DFT results

* CC(O)CC(C)O* dissociation into CC(O)CCO* and C* on Mo(321): harmonic transition-state theory on r2SCAN+rVV10//rev-vdW-DF2 (remark: the same calculation in rev-vdW-DF2 missed its lab check on barriers) log10 k_fwd (s⁻¹) at 200 °C 1.1, log10 k_fwd (s⁻¹) at 300 °C 3.3, log10 k_fwd (s⁻¹) at 400 °C 4.8, log10 of the reverse rate coefficient in s⁻¹ per surface site at 300 °C, for unit coverages of the reacting species 1.8
* reaction RuCp2* + H* → Ru(Cp)* + CpH* on Ru(10-11): harmonic transition-state theory on optB88-vdW//rev-vdW-DF2 (remark: the same calculation in rev-vdW-DF2 missed its lab check on barriers; the path may rise further; a lower path, on which other bonds change too, may exist; only an estimate, as no saddle converged) log10 k_fwd (s⁻¹ per site, unit coverages) at 200 °C -3.2, log10 k_fwd (s⁻¹ per site, unit coverages) at 300 °C -0.4, log10 k_fwd (s⁻¹ per site, unit coverages) at 400 °C 1.6, log10 of the reverse rate coefficient in s⁻¹ per surface site at 300 °C, for unit coverages of the reacting species -20.3
* AlCl* + H* → Al* + HCl* on Al/Sc-terminated Al3Sc(111): harmonic transition-state theory on RPBE//rev-vdW-DF2 (remark: only an estimate, as no saddle converged) log10 k_fwd (s⁻¹ per site, unit coverages) at 200 °C -5.7, log10 k_fwd (s⁻¹ per site, unit coverages) at 300 °C -2.3, log10 k_fwd (s⁻¹ per site, unit coverages) at 400 °C 0.2, log10 of the reverse rate coefficient in s⁻¹ per surface site at 300 °C, for unit coverages of the reacting species 12.6
* the reaction SiF3* → SiF2* + F* on Ir(111): harmonic transition-state theory on r2SCAN+rVV10//rev-vdW-DF2 (remark: the same calculation in rev-vdW-DF2 missed its lab check on barriers) log10 k_fwd (s⁻¹) at 200 °C -3.9, log10 k_fwd (s⁻¹) at 300 °C -0.9, log10 k_fwd (s⁻¹) at 400 °C 1.2, log10 of the reverse rate coefficient in s⁻¹ per surface site at 300 °C, for unit coverages of the reacting species 8.8
* MoO2(NH)Cl2(ad) → MoO2(NH)Cl(ad) + Cl(ad) on β-Mo2N(001) (Mo/N-terminated): harmonic transition-state theory on optB88-vdW//rev-vdW-DF2 (remark: the same calculation in rev-vdW-DF2 missed its lab check on barriers) log10 k_fwd (s⁻¹) at 200 °C 12.0, log10 k_fwd (s⁻¹) at 300 °C 12.2, log10 k_fwd (s⁻¹) at 400 °C 12.3
* dissociation step *CHCHC → *C2H2 + *C on the (111) facet of NiSi terminated by both Ni and Si: harmonic transition-state theory on rev-vdW-DF2 (remark: this method missed its lab check on barriers; the surface itself rearranges; a much lower path may exist) log10 k_fwd (s⁻¹) at 200 °C -5.3, log10 k_fwd (s⁻¹) at 300 °C -2.1, log10 k_fwd (s⁻¹) at 400 °C 0.2, log10 of the reverse rate coefficient in s⁻¹ per surface site at 300 °C, for unit coverages of the reacting species 0.2
* elementary step *AlH(Me-amd) → *AlH + *Me-amd on Rh(111), Me-amd: N,N'-dimethylacetamidinate: harmonic transition-state theory on rev-vdW-DF2 (remark: this method missed its lab check on barriers; DFT didn't follow the whole path) log10 k_fwd (s⁻¹) at 200 °C 2.6, log10 k_fwd (s⁻¹) at 300 °C 4.0, log10 k_fwd (s⁻¹) at 400 °C 5.0, log10 of the reverse rate coefficient in s⁻¹ per surface site at 300 °C, for unit coverages of the reacting species 11.4
* reaction Ti(HN(CH3)2)N* → TiN* + HN(CH3)2* on N/Ti-terminated TiN(100): harmonic transition-state theory on r2SCAN+rVV10//rev-vdW-DF2 (remark: the same calculation in rev-vdW-DF2 missed its lab check on barriers) log10 k_fwd (s⁻¹) at 200 °C 5.2, log10 k_fwd (s⁻¹) at 300 °C 6.4, log10 k_fwd (s⁻¹) at 400 °C 7.2, log10 of the reverse rate coefficient in s⁻¹ per surface site at 300 °C, for unit coverages of the reacting species 9.9
* reaction of adsorbed H2 with adsorbed Cl to give adsorbed HCl and adsorbed H on the (110) surface of NiAl terminated by both Al and Ni: harmonic transition-state theory on RPBE//rev-vdW-DF2 (remark: DFT didn't follow the whole path) log10 k_fwd (s⁻¹ per site, unit coverages) at 200 °C 2.5, log10 k_fwd (s⁻¹ per site, unit coverages) at 300 °C 3.9, log10 k_fwd (s⁻¹ per site, unit coverages) at 400 °C 4.8, log10 of the reverse rate coefficient in s⁻¹ per surface site at 300 °C, for unit coverages of the reacting species 8.9
* splitting of adsorbed CH2CH into adsorbed CH2C and one hydrogen adatom on the silicon-terminated (10-11) plane of hexagonal MoSi2: harmonic transition-state theory on RPBE//rev-vdW-DF2 log10 k_fwd (s⁻¹) at 200 °C 2.9, log10 k_fwd (s⁻¹) at 300 °C 4.7, log10 k_fwd (s⁻¹) at 400 °C 6.0, log10 of the reverse rate coefficient in s⁻¹ per surface site at 300 °C, for unit coverages of the reacting species 4.1